ordered Mg0.25Hg0.5Cd0.25Te in I-42m, Al-for-Mg substitution by r2SCAN+rVV10 with HSE06 band edges => donor level (+/0) above Ev 1.11 eV, donor level (+/0) below Ec 0.01 eV
Sr5Ge3 in I4/mcm, (101) surface, ending in half a plane of Sr over Sr and Ge by DFT-r2SCAN => vacuum work function 2.6 eV
AcSF in P4/nmm, Fe on Ac's site, in the growth that favours it most by r2SCAN with HSE06 band edges => E_form (EF at midgap) 2.08 eV
TiVMn2 in P4/mmm, Cu at infinite dilution by DFT-r2SCAN (remark: it replaces Ti; with a chemical potential of -0.21 eV for the replaced atom) => solution energy referenced to the solute's elemental chemical potential 0.37 eV